Simulation summary

near-interface Zn_Hf in an a-HfO₂/a-InGaZn₄O₇ stack, a-HfO₂ side, 1.7 Å from interface 1, site with 7 O nearest neighbors
functional: TASK
remark: one site in one model; one charge is only metastable; the glass itself may hold the carrier; includes a wider rearrangement of the stack; the same calculation in HSE06 missed its lab check
E_t − E_v (-1/-2), a-InGaZn₄O₇: 0.06 eV